BaRuIrGe₂ (I4̄m2), neutral Ru-site vacancy, calculated in a cell of 25 atoms
functional: DFT (r2SCAN)
mean radial shift ⟨Δr⟩ of the defect's first neighbours (negative if inward): -0.167 Å
maximum host-atom displacement Δr_max: 0.213 Å

SrNi₂V₂O₈ (R3̄), neutral antisite vanadium on the Sr sublattice, calculated in a cell of 52 atoms
functional: DFT (r2SCAN)
mean radial shift ⟨Δr⟩ of the defect's first neighbours (negative if inward): 0.007 Å
maximum host-atom displacement Δr_max: 0.454 Å

Sc2MnAgC (P4/mmm), neutral Ag vacancy, 30-atom cell
functional: DFT (r2SCAN)
remark: not the ground state
mean radial shift ⟨Δr⟩ of the defect's first neighbours (negative if inward): -0.013 Å
maximum host-atom displacement Δr_max: 0.025 Å

Ca3Cu2Ni2As4 (P-3m1), neutral Cu vacancy, 33-atom cell
functional: DFT (r2SCAN)
mean radial shift ⟨Δr⟩ of the defect's first neighbours (negative if inward): -0.033 Å
maximum host-atom displacement Δr_max: 0.109 Å

WMoAl₁₀ (P312), neutral Al-site vacancy (site 1 of 5), calculated in a cell of 36 atoms
functional: DFT (r2SCAN)
mean radial shift ⟨Δr⟩ of the defect's first neighbours (negative if inward): -0.033 Å
maximum host-atom displacement Δr_max: 0.122 Å

MoRh₂Cu (I4/mmm), neutral Mo-site vacancy, calculated in a cell of 32 atoms
functional: DFT (r2SCAN)
mean radial shift ⟨Δr⟩ of the defect's first neighbours (negative if inward): -0.016 Å
maximum host-atom displacement Δr_max: 0.044 Å

Pb₂Sn₃HgS₆ (P1), neutral antisite Hg on the Pb sublattice (site 2 of 2), calculated in a cell of 36 atoms
functional: DFT-PBEsol
mean radial shift ⟨Δr⟩ of the defect's first neighbours (negative if inward): -0.130 Å
maximum host-atom displacement Δr_max: 0.861 Å

HfZrSn₂S₈ (C2/m), neutral antisite Zr on the Sn sublattice, calculated in a cell of 24 atoms
functional: DFT (r2SCAN)
mean radial shift ⟨Δr⟩ of the defect's first neighbours (negative if inward): -0.003 Å
maximum host-atom displacement Δr_max: 0.067 Å

InAl₃P₃As (C2), neutral In-site vacancy, calculated in a cell of 48 atoms
functional: DFT (r2SCAN)
mean radial shift ⟨Δr⟩ of the defect's first neighbours (negative if inward): -0.331 Å
maximum host-atom displacement Δr_max: 0.616 Å

Au5SiSb (P4/mmm), neutral Sb vacancy, 28-atom cell
functional: DFT (r2SCAN)
mean radial shift ⟨Δr⟩ of the defect's first neighbours (negative if inward): -0.120 Å
maximum host-atom displacement Δr_max: 0.244 Å

CrCoAl₅ (P4/mmm), neutral Cr-site vacancy, calculated in a cell of 28 atoms
functional: DFT (r2SCAN)
mean radial shift ⟨Δr⟩ of the defect's first neighbours (negative if inward): -0.005 Å
maximum host-atom displacement Δr_max: 0.051 Å

MoPt₇ (I4/mmm), neutral Mo-site vacancy, calculated in a cell of 40 atoms
functional: DFT (r2SCAN)
mean radial shift ⟨Δr⟩ of the defect's first neighbours (negative if inward): -0.015 Å
maximum host-atom displacement Δr_max: 0.029 Å

TiRuRhZn (P4mm), neutral Ti-site vacancy, calculated in a cell of 32 atoms
functional: DFT (r2SCAN)
mean radial shift ⟨Δr⟩ of the defect's first neighbours (negative if inward): -0.035 Å
maximum host-atom displacement Δr_max: 0.085 Å

K₂PbHfSe₄ (P2/m), neutral antisite K on the Pb sublattice, calculated in a cell of 32 atoms
functional: DFT (r2SCAN)
mean radial shift ⟨Δr⟩ of the defect's first neighbours (negative if inward): 0.096 Å
maximum host-atom displacement Δr_max: 0.110 Å

BaLaPt8B2 (P6/mmm), neutral B vacancy, 36-atom cell
functional: DFT (r2SCAN)
mean radial shift ⟨Δr⟩ of the defect's first neighbours (negative if inward): 0.004 Å
maximum host-atom displacement Δr_max: 0.133 Å

BiSb₂GaTe₆ (P1), neutral Sb-site vacancy (site 1 of 2), calculated in a cell of 30 atoms
functional: r2SCAN+D3(BJ)
mean radial shift ⟨Δr⟩ of the defect's first neighbours (negative if inward): -0.215 Å
maximum host-atom displacement Δr_max: 0.980 Å

MgCu2-type PrNi₂, neutral Ni-site vacancy, calculated in a cell of 24 atoms
functional: DFT-PBEsol
mean radial shift ⟨Δr⟩ of the defect's first neighbours (negative if inward): 0.069 Å
maximum host-atom displacement Δr_max: 0.211 Å

ZrTa2C3 (I4/mmm), neutral C vacancy (next to 2 Ta and 4 Zr), 30-atom cell
functional: DFT (r2SCAN)
mean radial shift ⟨Δr⟩ of the defect's first neighbours (negative if inward): 0.078 Å
maximum host-atom displacement Δr_max: 0.168 Å

In₄Al₃Sb₇ (Cm), neutral Sb-site vacancy (site 3 of 7), calculated in a cell of 42 atoms
functional: DFT (r2SCAN)
mean radial shift ⟨Δr⟩ of the defect's first neighbours (negative if inward): -0.662 Å
maximum host-atom displacement Δr_max: 3.031 Å

Co4AsSb3 (Pmm2), neutral Sb vacancy (site 3 of 3), 32-atom cell
functional: DFT-PBEsol
mean radial shift ⟨Δr⟩ of the defect's first neighbours (negative if inward): 0.174 Å
maximum host-atom displacement Δr_max: 0.292 Å

Ca₂Mg₂CuP₃ (P6₃/mmc), neutral antisite P on the Cu sublattice, calculated in a cell of 48 atoms
functional: DFT (r2SCAN)
mean radial shift ⟨Δr⟩ of the defect's first neighbours (negative if inward): 0.214 Å
maximum host-atom displacement Δr_max: 0.214 Å

HgZn2Te3 (Pm), neutral Zn vacancy (site 4 of 4), 24-atom cell
functional: DFT (r2SCAN)
mean radial shift ⟨Δr⟩ of the defect's first neighbours (negative if inward): -0.124 Å
maximum host-atom displacement Δr_max: 0.272 Å

Tl₂ZrSe₃ (P2₁/m), neutral Se-site vacancy (3-fold site), calculated in a cell of 24 atoms
functional: hybrid DFT (HSE06)
mean radial shift ⟨Δr⟩ of the defect's first neighbours (negative if inward): 0.290 Å
maximum host-atom displacement Δr_max: 0.334 Å

SrAg₂RhF₈ (P2/m), neutral Ag-site vacancy, calculated in a cell of 36 atoms
functional: DFT (r2SCAN)
mean radial shift ⟨Δr⟩ of the defect's first neighbours (negative if inward): 0.165 Å
maximum host-atom displacement Δr_max: 0.473 Å

CaScAu4Al2 (R-3m), neutral Ca vacancy, 32-atom cell
functional: DFT (r2SCAN)
mean radial shift ⟨Δr⟩ of the defect's first neighbours (negative if inward): -0.375 Å
maximum host-atom displacement Δr_max: 1.434 Å

Zr₂WMoS₈ (Pm), neutral S-site vacancy (site 2 of 8), calculated in a cell of 24 atoms
functional: r2SCAN+D3(BJ)
mean radial shift ⟨Δr⟩ of the defect's first neighbours (negative if inward): 0.181 Å
maximum host-atom displacement Δr_max: 0.426 Å

Pd₃NiSe₆ (R3), neutral Se-site vacancy (site 1 of 2), calculated in a cell of 30 atoms
functional: DFT (r2SCAN)
mean radial shift ⟨Δr⟩ of the defect's first neighbours (negative if inward): -0.023 Å
maximum host-atom displacement Δr_max: 0.158 Å

Ba₃Ti₂MoO₉ (P3̄m1), neutral O-site vacancy (next to 2 Ti), calculated in a cell of 30 atoms
functional: DFT (r2SCAN)
mean radial shift ⟨Δr⟩ of the defect's first neighbours (negative if inward): 0.203 Å
maximum host-atom displacement Δr_max: 0.204 Å

Fe4Co3Ni (R-3m), neutral Co vacancy (site 2 of 2), 32-atom cell
functional: DFT (r2SCAN)
mean radial shift ⟨Δr⟩ of the defect's first neighbours (negative if inward): -0.084 Å
maximum host-atom displacement Δr_max: 0.100 Å

Sc9HfAl2 (P4/mmm), neutral Sc-on-Al antisite, 24-atom cell
functional: DFT (r2SCAN)
mean radial shift ⟨Δr⟩ of the defect's first neighbours (negative if inward): 0.037 Å
maximum host-atom displacement Δr_max: 0.078 Å

VPd₅Au₂ (I4/mmm), neutral antisite Pd on the vanadium sublattice, calculated in a cell of 32 atoms
functional: DFT (r2SCAN)
mean radial shift ⟨Δr⟩ of the defect's first neighbours (negative if inward): 0.056 Å
maximum host-atom displacement Δr_max: 0.064 Å

Co₂AlGe (P4/mmm), neutral Ge-site vacancy, calculated in a cell of 32 atoms
functional: DFT (r2SCAN)
mean radial shift ⟨Δr⟩ of the defect's first neighbours (negative if inward): -0.001 Å
maximum host-atom displacement Δr_max: 0.109 Å